First-principles data

formula & symmetry & case & method & remark & result \\
\hline
Ga DB backed by three N atoms near the interface of SiO2 with the polar faces of GaN & - & 0.7 Å into the GaN from interface 1, the Ga face, (0001), of GaN against SiO2, total charge 0, reaction: Ga• + HF → Ga-F + H & r²SCAN+rVV10 & one path at one site in one model; may include a change elsewhere in the stack; not checked against measurements & reaction energy referenced to isolated reactants, with the products fully separated 0.43 eV \\
Ti3SiC2 & #194 & rhenium dopant on a titanium site (ReTi), most stable of the symmetry-inequivalent sites & RPBE on r²SCAN geometries & not checked against measurements & defect formation energy of dissolved Re, chemical potentials fixed by bulk Re and bulk Ti 1.51 eV \\
Al2O3 on 4H-SiC(0001) & - & O atom (bonded to 3 Al at 1.76 to 1.94 Å; 5.4 Å from the defect's centre; 2.9 Å into the amorphous Al2O3 from the interface at the Si face (0001) of 4H-SiC) at interstitial H (charge +1; 4.0 Å into the amorphous Al2O3 from the interface at the Si face (0001) of 4H-SiC) in a stack & r²SCAN ΔSCF on HSE06 geometries & atoms' shifts narrowly missed their lab check; one small model of the interface & core-level shift (CLS) of O 1s from its mean binding energy inside the pristine (defect-free) amorphous Al2O3 -0.38 eV \\
HfSiO4 & #141 & lanthanum–yttrium complex (LaHf–YHf), lowest-energy structure taken separately for each charge & HSEsol & not checked against measurements & defect relaxation volume for q = 0 25.8 Å^3 \\
reaction Al(C2H5)2(dmap)* → Al(C2H5)2* + dmap* on Al/Cu-terminated θ-CuAl2(101) & - & dmap: 1-dimethylamino-2-propoxide & optB88-vdW//rev-vdW-DF2 & this method puts whole depositions too far uphill & ΔrE for separately adsorbed species 0.19 eV \\
CH3CHI adsorbed on Ru(0001) precovered with 1.9 (Cp) per nm² & - & 1.59 nm² cell & rev-vdW-DF2 & an adsorbed state may be short-lived & net Bader charge of the adsorbate -0.12 e; adsorbate-induced work function change 0.03 eV; highest adsorbate normal-mode frequency (harmonic approximation) 3030 cm^-1 \\
WN & #221 & In_i diffusion & PBEsol on r²SCAN geometries & not checked against measurements & 3D migration barrier 5.69 eV; solution energy at the highest saddle point, relative to bulk In 9.82 eV \\
amorphous In-Ga-Zn-O (In:Ga:Zn = 3:1:1) & - & O atom (of a hydroxyl; neighbours Zn at 2.02 Å (which has 4 O), In at 2.19 Å (6 O), In at 2.35 Å (6 O); H at 0.990 Å; 0.99 Å from the defect) at interstitial H (charge +1; as a hydroxyl; nearest metals Zn at 2.3 Å, In at 2.6 Å, In at 2.6 Å, In at 2.6 Å and In at 3.0 Å), broadening of 1 eV, energy axis shifted so the ZnO peak matches experiment & r²SCAN with half a core hole & such values missed their lab check; a learned potential made the glass; the structure isn't a minimum in HSE06; includes a lasting rearrangement of the glass & leading-edge position of the O K-edge XAS at σ_abs = 0.25 Mb 533.41 eV; intensity-weighted mean energy of the O K-edge absorption (528–548 eV) 539.81 eV; 1st peak energy in O K-XANES (of 2 peaks) 536.4 eV; O K-edge XAS peak position (peak 2 of 2) 539.7 eV \\
Cl* on F-precovered, Si-terminated tetragonal WSi2(112) (12.1 F/nm²) & - & slab cell with a surface area of 1.24 nm² & optB88-vdW//rev-vdW-DF2 & the same calculation in rev-vdW-DF2 missed its lab check on clean surfaces; the surface itself rearranges; the layer rearranges into a higher form than its reference, and a lower one may exist; the layer has a lower arrangement that the search missed; the search may have missed a lower arrangement of the layer; may include a further rebuilding of the surface & adsorption energy (negative values indicate binding) -3.19 eV; change in adsorbate binding energy from the clean surface (positive = weakened, negative = strengthened) 0.61 eV \\
H3PO4-induced splitting of TaO(OH)2-OTaO(OH)2 (Ta2O5 model cluster) at its Ta–O bond under aqueous conditions & - & 1 further explicit water, [etchant] = 1 M, path with the metal binding the incoming group first & ωB97M-V/SMD//B3LYP-D4 & this method missed its lab check; the change with temperature is unreliable; the metal has fewer neighbors than in many solids, so may react far more easily than its film; the metal may hold too few waters; ωB97M-V's barriers on metals are below measured ones; forms with a further bridge, which can be much lower, were left out & ΔG‡(80 °C, largest rise from reactants or any earlier minimum) 65.0 kJ mol⁻¹; log10(k_Eyring/s⁻¹) per bond at 80 °C with 1 mol/L etchant 3.2; ΔG‡(160 °C, largest rise from reactants or any earlier minimum) 66.2 kJ mol⁻¹; log10(k_Eyring/s⁻¹) per bond at 160 °C with 1 mol/L etchant 5.0 \\
β-Si3N4 & - & hafnium–hafnium complex (HfSi–HfSi), lowest-energy structure taken separately for each charge & HSE & not checked against measurements & defect relaxation volume for q = 0 23.5 Å^3; biaxial strain coefficient of the formation energy, (001) plane, tensile strain positive, charge state q = 0 -439 meV/%; lowest slope of formation energy vs. tensile strain among defect orientations, uniaxial stress along [100], charge 0 -173 meV/%; dE_f/dε for uniaxial stress ∥ [100] (ε > 0 in tension, q = 0, max. over orientations) -69 meV/% \\
Ca-Ti co-doped wurtzite AlN with 16.7% Ca and 16.7% Ti on the cation sites & - & (0001) film under +2% biaxial strain, one quasirandom Al32Ca8Ti8N48 supercell, lowest of the unconstrained polarization-reversal paths found, 48 f.u. reversed & r²SCAN+rVV10 & not checked against measurements & ferroelectric switching barrier 43.5 meV per formula unit \\
amorphous In-Ga-Zn-O (In:Ga:Zn = 10:1:1) & - & O atom (bonded to 2 In and 1 Zn; 2.63 Å from the defect) at interstitial H (charge +1; as a hydroxyl; nearest metals In at 2.7 Å, In at 2.7 Å, In at 2.9 Å, Zn at 3.1 Å and In at 3.1 Å) & r²SCAN & such values missed their lab check; a learned potential made the glass & ¹⁷O quadrupole coupling C_Q (eQV_zz/h) 3.87 MHz; quadrupole asymmetry parameter η 0.07 \\
amorphous oxide of Ga and Zn in the atomic ratio 2:1 & - & O atom (bonded to 2 Ga and 1 Zn; 2.69 Å from the defect) at an O vacancy (charge 0; the missing O was bonded to 2 Ga and 1 Zn; nearest metals Ga at 1.4 Å, Zn at 1.7 Å, Ga at 1.8 Å, Zn at 3.3 Å and Ga at 3.5 Å) & r²SCAN & not checked against measurements; a learned potential made the glass; with the core hole its sign may differ & O 1s XPS binding energy shift (initial-state approximation) referenced to the mean of all O sites in the defect-free film 0.11 eV; defect-induced initial-state shift in the O 1s binding energy of the same atom -0.02 eV \\
dissociation of Mo(NH)(PF3)4* into Mo(NH)(PF3)3* and PF3* on Mo/N-terminated β-Mo2N(001) & - & - & rev-vdW-DF2 & further bonds break past the saddle & stretched Mo-P bond length in the TS geometry (bond breaking) 3.65 Å; ν‡ (magnitude of the imaginary frequency, fixed slab) 80 cm^-1; Bader charge on the adsorbate in the transition state (net) -2.01 e; zero-point energy correction to the forward activation energy -0.04 eV \\
monoclinic HfO2(-111) ALD starting surface with 2.3 terminal hydroxyls and 2.3 bridging hydroxyls (OH) per nm² & - & reaction O-H* + Mn(EtCp)2 → O-Mn(EtCp)* + EtCpH (first ligand exchange), in-plane supercell area 1.31 nm² & transition-state theory on r²SCAN+rVV10 & this method missed its lab check on barriers; a lower path may exist; crowded by its periodic images & log10 of the rate constant in s⁻¹ from the adsorbed state at 100 °C 7.1; log10 of the rate constant in s⁻¹ from the adsorbed state at 200 °C 8.4; log10 of the rate constant in s⁻¹ from the adsorbed state at 300 °C 9.2; log10 of the rate constant in s⁻¹ from the adsorbed state at 400 °C 9.8 \\